orthorhombic Cs2AuBi [Cmcm]; GGA-PBEsol; calculated band gap: 0.90 eV
cubic YTiF6 [Fm-3m], ε_biax = -1% in the (110) plane; r²SCAN (remark: doubtful: the cells may be in different spin or electronic states, so their differences needn't come from the stated change); calculated band gap: 0.62 eV